Relaxed structures from a DFT study of Bi on Si's site next to Pt on Si's site in Si (Fd-3m)

They can include metastable forms, forms that only their symmetry keeps from distorting, and reference structures, such as a clean host or a free molecule. Many lattices were held, and may come from another functional. Learned potentials proposed many of the starting structures, and made any amorphous part.

A supercell with the defect (1 Bi, 1 Pt and 214 Si atoms, net moment 1 μB), relaxed in HSE06:
216
Lattice="16.3327 0 0 0 0 16.3327 0 -16.3327 0" pbc="T T T"
Si 11.571 -15.652 0.686
Si 0.677 -15.648 0.686
Si 6.138 -15.65 0.681
Si 3.401 -12.924 0.671
Si 8.859 -12.93 0.681
Si 14.29 -12.929 0.682
Si 0.68 -10.198 0.677
Si 6.126 -10.207 0.68
Si 11.572 -10.212 0.68
Si 3.402 -7.484 0.68
Si 8.846 -7.488 0.682
Si 14.286 -7.486 0.68
Si 0.674 -4.761 0.687
Si 6.123 -4.765 0.683
Si 11.566 -4.769 0.69
Si 3.393 -2.04 0.689
Si 8.845 -2.045 0.694
Si 14.287 -2.042 0.69
Si 4.777 -14.282 2.018
Si 10.217 -14.286 2.048
Si 15.65 -14.287 2.048
Si 2.042 -11.562 2.034
Si 7.495 -11.566 2.036
Si 12.931 -11.569 2.045
Si 4.765 -8.844 2.04
Si 10.212 -8.847 2.04
Si 15.654 -8.834 2.03
Si 2.043 -6.121 2.039
Si 7.486 -6.124 2.043
Si 4.761 -3.402 2.041
Si 7.489 -0.678 2.041
Si 12.932 -6.116 2.055
Si 10.214 -3.402 2.052
Si 15.65 -3.397 2.053
Si 2.034 -0.677 2.05
Si 12.932 -0.675 2.052
Si 3.431 -15.646 3.371
Si 8.842 -15.646 3.396
Si 14.29 -15.645 3.416
Si 0.687 -12.92 3.396
Si 6.126 -12.923 3.389
Si 11.582 -12.934 3.417
Si 3.402 -10.203 3.398
Si 8.853 -10.207 3.401
Si 14.295 -10.187 3.382
Si 0.681 -7.481 3.393
Si 6.126 -7.484 3.403
Si 11.572 -7.487 3.406
Si 3.401 -4.76 3.401
Si 8.85 -4.765 3.405
Si 14.285 -4.738 3.429
Si 0.666 -2.029 3.422
Si 6.133 -2.043 3.393
Si 11.57 -2.034 3.416
Si 2.091 -14.278 4.72
Si 15.655 -11.539 4.734
Si 4.781 -0.675 4.741
Si 7.479 -14.285 4.752
Si 12.941 -14.288 4.791
Si 4.774 -11.558 4.753
Si 10.211 -11.569 4.763
Si 12.932 -8.85 4.763
Si 2.042 -8.838 4.757
Si 7.495 -8.841 4.759
Si 4.763 -6.121 4.76
Si 10.216 -6.121 4.765
Si 15.647 -6.131 4.754
Si 2.039 -3.399 4.761
Si 7.487 -3.404 4.761
Si 12.936 -3.354 4.814
Si 10.192 -0.675 4.756
Si 15.647 -0.656 4.797
Si 0.746 -15.623 6.074
Si 6.127 -15.649 6.118
Si 11.532 -15.639 6.127
Si 3.419 -12.918 6.113
Si 8.826 -12.918 6.112
Si 14.331 -12.909 6.106
Si 0.688 -10.201 6.116
Si 6.126 -10.194 6.117
Si 11.58 -10.219 6.128
Si 3.401 -7.477 6.119
Si 8.857 -7.486 6.124
Si 14.29 -7.487 6.124
Si 0.673 -4.773 6.107
Si 6.13 -4.768 6.121
Si 11.571 -4.755 6.133
Si 3.434 -2.044 6.096
Si 8.843 -2.042 6.124
Si 14.264 -1.942 6.222
Si 15.821 -14.181 7.395
Si 2.094 -0.662 7.438
Si 4.772 -14.283 7.478
Si 10.169 -14.279 7.473
Si 7.478 -11.557 7.479
Si 12.941 -11.592 7.481
Si 2.096 -11.52 7.473
Si 10.216 -8.852 7.481
Si 15.651 -8.853 7.481
Si 4.778 -8.822 7.477
Si 2.035 -6.124 7.483
Si 7.487 -6.132 7.482
Si 12.93 -6.124 7.487
Si 4.771 -3.407 7.481
Si 10.174 -3.429 7.487
Si 15.635 -3.415 7.459
Si 7.479 -0.683 7.482
Si 12.787 -0.614 7.61
Pt 14.186 -15.371 8.545
Si 0.834 -2.17 8.718
Si 3.425 -15.651 8.846
Si 8.831 -15.653 8.847
Si 0.757 -12.868 8.823
Si 6.127 -12.923 8.845
Si 11.536 -12.933 8.83
Si 3.434 -10.173 8.842
Si 8.844 -10.204 8.84
Si 14.29 -10.219 8.841
Si 0.677 -7.491 8.843
Si 6.138 -7.488 8.845
Si 11.571 -7.492 8.847
Si 3.429 -4.791 8.841
Si 6.127 -2.048 8.846
Si 8.829 -4.782 8.853
Si 14.289 -4.765 8.854
Si 11.492 -2.074 8.873
Si 12.805 -14.413 10.126
Bi 15.612 -0.609 10.138
Si 7.48 -14.289 10.209
Si 2.097 -14.242 10.192
Si 10.196 -11.564 10.202
Si 15.651 -11.596 10.186
Si 4.783 -11.546 10.203
Si 2.036 -8.854 10.205
Si 12.932 -8.857 10.203
Si 7.491 -8.848 10.206
Si 4.772 -6.148 10.21
Si 10.194 -6.146 10.208
Si 15.647 -6.133 10.207
Si 2.09 -3.443 10.22
Si 7.471 -3.42 10.212
Si 12.878 -3.442 10.207
Si 4.777 -0.68 10.209
Si 10.151 -0.704 10.23
Si 14.268 -13.024 11.469
Si 6.127 -15.651 11.576
Si 11.505 -15.679 11.588
Si 3.437 -12.901 11.574
Si 8.844 -12.93 11.568
Si 0.667 -10.224 11.559
Si 6.135 -10.2 11.571
Si 11.572 -10.221 11.561
Si 3.393 -7.494 11.568
Si 8.846 -7.5 11.574
Si 14.287 -7.495 11.57
Si 0.675 -4.772 11.565
Si 6.118 -4.779 11.575
Si 11.542 -4.796 11.58
Si 8.81 -2.061 11.588
Si 3.42 -2.043 11.57
Si 0.834 -15.522 11.697
Si 14.159 -2.163 11.689
Si 4.772 -14.286 12.936
Si 10.182 -14.294 12.948
Si 15.637 -14.263 12.944
Si 2.04 -11.566 12.926
Si 7.488 -11.567 12.931
Si 12.938 -11.619 12.88
Si 10.215 -8.858 12.93
Si 15.651 -8.857 12.926
Si 4.762 -8.846 12.928
Si 2.038 -6.128 12.932
Si 7.487 -6.133 12.933
Si 12.927 -6.137 12.935
Si 4.766 -3.411 12.939
Si 10.196 -3.41 12.937
Si 7.471 -0.686 12.947
Si 15.656 -3.436 12.963
Si 2.089 -0.693 12.97
Si 12.878 -0.68 12.967
Si 8.834 -15.658 14.305
Si 14.29 -15.658 14.291
Si 3.429 -15.646 14.319
Si 0.674 -12.911 14.301
Si 6.132 -12.927 14.296
Si 11.572 -12.939 14.281
Si 3.401 -10.206 14.289
Si 8.851 -10.211 14.292
Si 14.286 -10.235 14.265
Si 0.675 -7.491 14.29
Si 6.123 -7.487 14.292
Si 11.568 -7.496 14.295
Si 3.396 -4.766 14.294
Si 8.843 -4.772 14.299
Si 14.284 -4.786 14.313
Si 11.542 -2.053 14.321
Si 0.676 -2.037 14.298
Si 6.118 -2.047 14.307
Si 4.765 -11.565 15.648
Si 10.217 -11.572 15.647
Si 12.932 -8.862 15.643
Si 2.043 -8.844 15.649
Si 2.035 -14.289 15.651
Si 7.49 -14.288 15.658
Si 12.93 -14.292 15.652
Si 15.648 -11.559 15.659
Si 7.487 -8.849 15.651
Si 4.763 -6.125 15.653
Si 10.209 -6.13 15.656
Si 15.653 -6.134 15.663
Si 2.037 -3.403 15.656
Si 7.488 -3.407 15.661
Si 12.927 -3.408 15.664
Si 4.771 -0.683 15.676
Si 10.195 -0.68 15.672
Si 15.648 -0.679 15.661

A supercell with the defect (1 Bi, 1 Pt and 214 Si atoms, net moment 3 μB), relaxed in HSE06:
216
Lattice="16.3327 0 0 0 0 16.3327 0 -16.3327 0" pbc="T T T"
Si 11.567 -15.652 0.684
Si 0.682 -15.65 0.686
Si 6.129 -15.647 0.686
Si 3.405 -12.927 0.684
Si 8.846 -12.929 0.681
Si 14.29 -12.928 0.685
Si 0.683 -10.201 0.688
Si 6.125 -10.207 0.681
Si 11.567 -10.208 0.682
Si 3.403 -7.486 0.68
Si 8.846 -7.487 0.681
Si 14.29 -7.492 0.687
Si 0.68 -4.766 0.682
Si 6.125 -4.765 0.68
Si 11.565 -4.766 0.682
Si 3.404 -2.041 0.682
Si 8.84 -2.044 0.686
Si 14.288 -2.044 0.686
Si 4.768 -14.288 2.039
Si 10.207 -14.287 2.042
Si 15.651 -14.289 2.045
Si 2.042 -11.568 2.044
Si 7.486 -11.568 2.042
Si 12.928 -11.567 2.043
Si 4.764 -8.847 2.042
Si 10.207 -8.847 2.042
Si 15.651 -8.845 2.04
Si 2.043 -6.126 2.04
Si 7.486 -6.125 2.041
Si 12.926 -6.13 2.038
Si 4.765 -3.404 2.04
Si 10.207 -3.404 2.041
Si 15.653 -3.404 2.042
Si 2.044 -0.68 2.042
Si 7.483 -0.68 2.037
Si 12.929 -0.679 2.044
Si 14.288 -15.65 3.405
Si 3.41 -15.649 3.395
Si 8.836 -15.649 3.392
Si 0.68 -12.928 3.405
Si 6.125 -12.929 3.403
Si 11.57 -12.931 3.404
Si 3.403 -10.209 3.404
Si 8.847 -10.209 3.404
Si 14.29 -10.2 3.394
Si 0.683 -7.494 3.396
Si 6.125 -7.487 3.402
Si 11.567 -7.487 3.403
Si 3.404 -4.766 3.4
Si 8.847 -4.765 3.403
Si 14.29 -4.774 3.393
Si 0.678 -2.039 3.403
Si 6.131 -2.044 3.396
Si 11.566 -2.043 3.402
Si 15.649 -11.554 4.749
Si 15.65 -6.141 4.748
Si 12.929 -3.416 4.75
Si 4.779 -0.677 4.747
Si 10.19 -0.679 4.744
Si 2.052 -14.291 4.754
Si 7.487 -14.287 4.761
Si 12.929 -14.289 4.765
Si 4.764 -11.569 4.763
Si 10.209 -11.57 4.764
Si 2.042 -8.849 4.763
Si 7.486 -8.847 4.762
Si 12.928 -8.848 4.761
Si 4.764 -6.125 4.761
Si 10.208 -6.126 4.763
Si 2.043 -3.403 4.757
Si 7.487 -3.403 4.762
Si 15.651 -0.678 4.764
Si 6.128 -15.652 6.122
Si 11.547 -15.653 6.102
Si 0.682 -15.642 6.112
Si 3.402 -12.929 6.124
Si 8.848 -12.931 6.126
Si 14.291 -12.913 6.107
Si 0.68 -10.21 6.123
Si 6.125 -10.208 6.123
Si 11.57 -10.209 6.125
Si 3.405 -7.489 6.121
Si 8.846 -7.487 6.123
Si 14.29 -7.49 6.123
Si 0.684 -4.789 6.099
Si 6.127 -4.767 6.121
Si 11.567 -4.764 6.123
Si 3.428 -2.045 6.1
Si 8.847 -2.043 6.122
Si 14.282 -2.048 6.107
Si 15.671 -14.25 7.445
Si 15.642 -3.439 7.442
Si 2.079 -0.666 7.442
Si 12.883 -0.707 7.432
Si 4.768 -14.288 7.482
Si 10.211 -14.289 7.484
Si 2.052 -11.559 7.486
Si 7.487 -11.567 7.482
Si 12.929 -11.571 7.484
Si 15.652 -8.85 7.484
Si 4.768 -8.844 7.483
Si 10.207 -8.847 7.482
Si 2.044 -6.131 7.482
Si 7.483 -6.129 7.483
Si 12.928 -6.127 7.483
Si 4.771 -3.404 7.482
Si 10.197 -3.414 7.485
Si 7.49 -0.679 7.483
Pt 14.071 -15.443 8.638
Si 0.818 -2.176 8.714
Si 3.413 -15.654 8.848
Si 8.849 -15.649 8.844
Si 0.682 -12.918 8.836
Si 6.128 -12.928 8.846
Si 11.548 -12.908 8.848
Si 3.41 -10.2 8.844
Si 8.836 -10.197 8.844
Si 14.288 -10.21 8.845
Si 0.682 -7.492 8.844
Si 6.129 -7.491 8.842
Si 11.567 -7.489 8.846
Si 3.429 -4.79 8.84
Si 8.838 -4.773 8.844
Si 14.293 -4.772 8.848
Si 6.131 -2.043 8.844
Si 11.556 -2.043 8.834
Si 7.49 -14.289 10.206
Si 2.079 -14.248 10.194
Si 12.883 -14.238 10.234
Si 4.779 -11.553 10.204
Si 15.651 -11.569 10.206
Si 10.19 -11.549 10.207
Si 2.044 -8.848 10.207
Si 7.483 -8.843 10.207
Si 12.929 -8.849 10.207
Si 4.779 -6.138 10.21
Si 10.193 -6.139 10.204
Si 15.651 -6.135 10.206
Si 2.083 -3.444 10.217
Si 7.489 -3.403 10.207
Si 12.889 -3.437 10.194
Si 4.776 -0.678 10.206
Si 10.212 -0.676 10.204
Bi 15.6 -0.628 10.155
Si 6.131 -15.649 11.57
Si 11.556 -15.639 11.571
Si 3.428 -12.905 11.572
Si 8.847 -12.927 11.57
Si 14.282 -12.912 11.575
Si 0.678 -10.208 11.566
Si 6.131 -10.201 11.572
Si 11.566 -10.207 11.57
Si 3.404 -7.488 11.569
Si 8.84 -7.492 11.572
Si 14.288 -7.491 11.571
Si 0.677 -4.774 11.566
Si 6.128 -4.764 11.568
Si 11.545 -4.787 11.572
Si 3.414 -2.038 11.566
Si 8.849 -2.037 11.565
Si 0.818 -15.519 11.704
Si 14.159 -2.178 11.706
Si 4.771 -14.287 12.931
Si 10.197 -14.29 12.942
Si 2.043 -11.562 12.93
Si 7.487 -11.567 12.931
Si 12.929 -11.555 12.943
Si 4.765 -8.845 12.931
Si 10.207 -8.847 12.931
Si 15.653 -8.848 12.931
Si 2.044 -6.127 12.932
Si 7.485 -6.125 12.931
Si 12.927 -6.13 12.931
Si 4.767 -3.404 12.931
Si 10.203 -3.402 12.929
Si 7.489 -0.679 12.93
Si 15.642 -14.248 12.966
Si 15.661 -3.444 12.972
Si 2.083 -0.69 12.971
Si 12.889 -0.667 12.964
Si 14.293 -15.654 14.3
Si 3.429 -15.645 14.317
Si 8.838 -15.649 14.3
Si 0.684 -12.905 14.316
Si 6.127 -12.926 14.294
Si 11.567 -12.929 14.292
Si 3.404 -10.206 14.293
Si 8.847 -10.208 14.292
Si 14.29 -10.198 14.301
Si 0.68 -7.488 14.293
Si 6.125 -7.486 14.292
Si 11.565 -7.487 14.294
Si 3.403 -4.763 14.291
Si 8.845 -4.764 14.292
Si 14.286 -4.79 14.318
Si 0.677 -2.039 14.302
Si 6.128 -2.041 14.291
Si 11.545 -2.044 14.315
Si 2.044 -14.287 15.659
Si 7.483 -14.288 15.657
Si 12.928 -14.288 15.655
Si 4.764 -11.567 15.652
Si 10.208 -11.568 15.653
Si 15.65 -11.553 15.668
Si 2.043 -8.846 15.653
Si 7.486 -8.847 15.652
Si 12.926 -8.843 15.657
Si 4.764 -6.125 15.652
Si 10.206 -6.124 15.651
Si 15.653 -6.14 15.667
Si 2.044 -3.404 15.654
Si 7.485 -3.404 15.652
Si 12.927 -3.404 15.657
Si 4.779 -0.683 15.666
Si 10.193 -0.677 15.666
Si 15.651 -0.679 15.662
